Simulation summary

Calculations on NH2 on Al-terminated D0₂₃-ZrAl3(110) with rev-vdW-DF2 yield a net Bader charge on the adsorbate of -0.88 e, a work function change on adsorption (one adsorbate per 1.47 nm²) of -0.35 eV and a highest harmonic wavenumber of the adsorbate of 3405 cm-1. Calculations on Hf(NMe2)4 adsorbed on Ge(111), with one Cl on each top Ge atom (coverage 0.80 per nm², intact) with r²SCAN+rVV10 (remark: the gap nearly closes, so it's sensitive to the cell and method) yield a net Bader charge on the adsorbate of 0.12 e and a vacuum level shift on adsorption of -0.43 eV. Calculations on ZnEt2 adsorbed on bare amorphous Al2O3 (coverage 0.90 per nm², intact) with r²SCAN+rVV10 (remark: one small patch, and a learned potential made the glass; at best metastable, as a reacted form is lower in r2SCAN+rVV10; a bond of the surface opens) yield a net Bader charge on the adsorbate of -0.05 e and a vacuum level shift on adsorption of -0.38 eV. With rev-vdW-DF2, we obtain for HI on CH2CHCH2-precovered Ru(0001) (2.9 CH2CHCH2/nm²) (1.02 nm² cell) a net Bader charge on the adsorbate of -0.07 e, a work function change on adsorption of -0.01 eV and a highest harmonic wavenumber of the adsorbate of 1268 cm-1. Calculations on CoCp2 adsorbed on bare GaN(10-10) (coverage 1.01 per nm², intact) with r²SCAN+rVV10 (remark: partly dissociated, with a bond stretched by over 18%) yield a net Bader charge on the adsorbate of -0.01 e, a vacuum level shift on adsorption of -0.69 eV and a magnitude of the adsorbate's Hirshfeld spin moment of 1.02 μB. Calculations on SiMe3(NMe2) adsorbed on AlN(0001), with OH on three in four of the top Al atoms and H2O on the rest (coverage 1.00 per nm², intact) with r²SCAN+rVV10 (remark: the slab has an unscreened polarization field; the surface is metastable, as it has a lower form) yield a net Bader charge on the adsorbate of 0.03 e and a vacuum level shift on adsorption of -0.33 eV. With rev-vdW-DF2, we obtain for Al(N(CH3)2)(Me-amd) adsorbed on Al/Cu-terminated η2-CuAl(001) (axes b < c < a) (Me-amd: N,N'-dimethylacetamidinate) a net Bader charge on the adsorbate of -0.99 e, a work function change on adsorption (one adsorbate per 1.48 nm²) of -0.41 eV and a highest harmonic wavenumber of the adsorbate of 3008 cm-1. With rev-vdW-DF2, we obtain for Ti(CH3NCH2)(N(CH3)2)Cl2 on Si/Ti-terminated Ti5Si3(0001) (remark: the program warned about an electronic state; some starts fell apart, so it may be short-lived) a net Bader charge on the adsorbate of -1.10 e, a work function change on adsorption (one adsorbate per 1.44 nm²) of 0.04 eV and a highest harmonic wavenumber of the adsorbate of 3016 cm-1. With rev-vdW-DF2, we obtain for N2H4 adsorbed on Rh(211) precovered with 1.7 acac per nm² (1.78 nm² cell, acac: acetylacetonate) a net Bader charge on the adsorbate of 0.31 e, a work function change on adsorption of -0.44 eV and a highest harmonic wavenumber of the adsorbate of 3390 cm-1. With rev-vdW-DF2, we obtain for Co(acac)2 adsorbed on Co/Si-terminated CoSi(100) precovered with 6.4 Cl per nm² (1.56 nm² cell, acac: acetylacetonate) a net Bader charge on the adsorbate of 0.51 e, a work function change on adsorption of -1.10 eV and a highest harmonic wavenumber of the adsorbate of 3121 cm-1. With r²SCAN+rVV10, we obtain for W(CO)6 on a fluorinated β-Ga2O3(010) slab with 2.9 terminal and 8.7 bridging F per square nanometre (coverage 0.73 per nm², intact) (remark: the surface is metastable, as it has a lower form) a net Bader charge on the adsorbate of 0.06 e and a vacuum level shift on adsorption of -0.87 eV. With r²SCAN+rVV10, we obtain for RuCp2 adsorbed on bare Pt(111) (coverage 0.94 per nm², intact) (remark: the program warned about an electronic state; partly dissociated, with a bond stretched by over 18%) a net Bader charge on the adsorbate of 0.51 e and a work function change on adsorption of -1.86 eV. Calculations on SiHCl3 adsorbed on the CO-precovered Si-terminated CoSi2(111) surface (3.6 CO/nm²) (1.12 nm² cell) with rev-vdW-DF2 yield a net Bader charge on the adsorbate of 0.00 e, a work function change on adsorption of -0.48 eV and a highest harmonic wavenumber of the adsorbate of 2239 cm-1. With r²SCAN+rVV10, we obtain for SiH3(NiPr2) adsorbed on W(110), with half a layer of O in threefold hollows (2×1) (coverage 0.88 per nm², intact) (remark: at best metastable, as a reacted form is lower in r2SCAN+rVV10) a net Bader charge on the adsorbate of 0.14 e and a work function change on adsorption of -1.03 eV. With rev-vdW-DF2, we obtain for SiH3N(CH3)2 adsorbed on Si-terminated IrSi(011) (axes b < a < c) carrying 7.6 preadsorbed Si per nm² (1.57 nm² cell) a net Bader charge on the adsorbate of -0.03 e, a work function change on adsorption of -0.87 eV and a highest harmonic wavenumber of the adsorbate of 3019 cm-1. Calculations on atomic H adsorbed on Mo(321) precovered with 5.4 Si per nm² (1.11 nm² cell) with rev-vdW-DF2 yield a net Bader charge on the adsorbate of -0.44 e, a work function change on adsorption of 0.00 eV and a highest harmonic wavenumber of the adsorbate of 1136 cm-1. With rev-vdW-DF2, we obtain for SiCl4 on Si-terminated tetragonal WSi2(112) with 4.8 preadsorbed Cl atoms per nm² (1.24 nm² cell) a net Bader charge on the adsorbate of 0.00 e, a work function change on adsorption of 0.00 eV and a highest harmonic wavenumber of the adsorbate of 593 cm-1. With rev-vdW-DF2, we obtain for TiI4* on Si-terminated C54-TiSi2(111) precovered by H* at 17.6 nm⁻² (1.36 nm² cell) (remark: the surface itself rearranges; it may split as it lands; the layer has a lower arrangement that the search missed; the search may have missed a lower arrangement of the layer; may include a further rebuilding of the surface) a net Bader charge on the adsorbate of -0.02 e, a work function change on adsorption of 0.26 eV and a highest harmonic wavenumber of the adsorbate of 305 cm-1. Calculations on CH2NH2(ads) on RuAl(110) with Al/Ru termination with rev-vdW-DF2 yield a net Bader charge on the adsorbate of -0.11 e, a work function change on adsorption (one adsorbate per 1.01 nm²) of -0.76 eV and a highest harmonic wavenumber of the adsorbate of 3438 cm-1. Calculations on CH2CHCH* on NiSi2(111) (Si-terminated) with 7.8 O per nm² pre-adsorbed (1.15 nm² cell) with rev-vdW-DF2 (remark: the surface itself rearranges; the layer rearranges into a lower form than its reference; the layer has a lower arrangement that the search missed; the search may have missed a lower arrangement of the layer; may include a further rebuilding of the surface) yield a net Bader charge on the adsorbate of -1.92 e, a work function change on adsorption of -0.15 eV and a highest harmonic wavenumber of the adsorbate of 2983 cm-1. Calculations on Ta(NtBu)(NEt2)3 adsorbed on Si0.5Ge0.5(100), with OH on each dimer's Si and H on its Ge, on alternate sides of the row (coverage 0.41 per nm², intact) with r²SCAN+rVV10 (remark: one random arrangement of the alloy) yield a net Bader charge on the adsorbate of 0.08 e and a vacuum level shift on adsorption of -0.14 eV. Calculations on SiMe3(NMe2) adsorbed on diamond(111), with one H on each top C atom (coverage 1.14 per nm², intact) with r²SCAN+rVV10 yield a net Bader charge on the adsorbate of -0.02 e and a vacuum level shift on adsorption of -0.17 eV. With r²SCAN+rVV10, we obtain for trifluoroacetylacetone (enol) adsorbed on bare monoclinic HfO2(-111) (coverage 0.76 per nm², intact) (remark: at best metastable, as a reacted form is lower in r2SCAN+rVV10) a net Bader charge on the adsorbate of -0.17 e and a vacuum level shift on adsorption of -0.30 eV. Calculations on the cyclo-CCHCHCHCHCH adsorption structure on Ir(100) with rev-vdW-DF2 yield a net Bader charge on the adsorbate of -0.21 e, a work function change on adsorption (one adsorbate per 1.19 nm²) of -0.98 eV and a highest harmonic wavenumber of the adsorbate of 3077 cm-1. Calculations on Ta(CH3)3Cl2* on TaSi2(10-12) (Si-terminated) with 17.7 Ta per nm² pre-adsorbed (1.53 nm² cell) with rev-vdW-DF2 (remark: the surface itself rearranges; it may split as it lands; the layer has a lower arrangement that the search missed) yield a net Bader charge on the adsorbate of -1.73 e, a work function change on adsorption of -0.08 eV and a highest harmonic wavenumber of the adsorbate of 3003 cm-1. With r²SCAN+rVV10, we obtain for Mo(CO)6 adsorbed on H-terminated 4H-SiC(0001), with one H on each top Si atom (coverage 1.02 per nm², intact) a net Bader charge on the adsorbate of -0.02 e and a vacuum level shift on adsorption of -0.02 eV. With rev-vdW-DF2, we obtain for CH2CN adsorbed on Al/Co-terminated CoAl(110) precovered with 14.3 Al per nm² (0.91 nm² cell) a net Bader charge on the adsorbate of -0.87 e, a work function change on adsorption of -0.30 eV and a highest harmonic wavenumber of the adsorbate of 3058 cm-1. Calculations on Ni(cyclo[CCHCHCHCH])(CH2CHCH2) adsorbed on Ni/Si-terminated NiSi(010) (axes b < a < c) with rev-vdW-DF2 (remark: an adsorbate's ring lies on the surface, and has nearly left its metal) yield a net Bader charge on the adsorbate of -1.78 e, a work function change on adsorption (one adsorbate per 1.16 nm²) of -0.74 eV and a highest harmonic wavenumber of the adsorbate of 3112 cm-1. Calculations on CH3_ad on the RhAl(110) facet terminated by both Al and Rh in the presence of 9.9 preadsorbed aluminum atoms per nm² (1.01 nm² cell) with rev-vdW-DF2 yield a net Bader charge on the adsorbate of -0.73 e, a work function change on adsorption of 0.05 eV and a highest harmonic wavenumber of the adsorbate of 3009 cm-1. With r²SCAN+rVV10, we obtain for AlMe2(OiPr) adsorbed on bare β-Si3N4(0001) (coverage 0.67 per nm², intact) (remark: the surface is metastable, as it has a lower form; at best metastable, as a reacted form is lower in r2SCAN+rVV10) a net Bader charge on the adsorbate of 0.07 e and a vacuum level shift on adsorption of -1.28 eV. With rev-vdW-DF2, we obtain for Hf/N-terminated HfN(100) with adsorbed Hf(N(CH3)2)4(NH2) a net Bader charge on the adsorbate of -1.10 e, a work function change on adsorption (one adsorbate per 1.54 nm²) of -0.13 eV and a highest harmonic wavenumber of the adsorbate of 3452 cm-1. Calculations on WCl5 adsorbed on Si(110), with one H on each top Si atom (coverage 0.80 per nm², intact) with r²SCAN+rVV10 yield a net Bader charge on the adsorbate of -0.12 e, a vacuum level shift on adsorption of 0.49 eV and a magnitude of the adsorbate's Hirshfeld spin moment of 1.00 μB.